DFT results

According to r²SCAN, TiFe4Si2 (P42/mnm) has a net magnetic moment μ of 1.25 μ_B/atom. At the r2SCAN+U level, orthorhombic Na2NiSnF8 (Cmmm) shows a net magnetic moment μ of 0.00 μ_B/atom. According to r²SCAN, NiRh2Se2 (Ibam) has a net magnetic moment μ of 0.00 μ_B/atom. According to r2SCAN+rVV10, monoclinic Cs2NaCu2Cl6 (C2/m) has a net magnetic moment μ of 0.09 μ_B/atom.